compound	case	method	remark	interlayer shear mode (SM) frequency for rigid layers [1/cm]	interlayer breathing frequency ωLB in the rigid-layer model [1/cm]
bilayer of GaSe-type GaInTe2 (Te-Ga-In-Te from the bottom) on GaSe-type GaInTe2 (Te-In-Ga-Te from the bottom) in AbbA CbbC stacking	registry given bottom first, anions in caps	optB86b-vdW	not checked against measurements	15.0	19.7